Pb6Cd4Se4TeS5 [Pm] by DFT-HSE06 -> calculated Eg (direct) 0.967 eV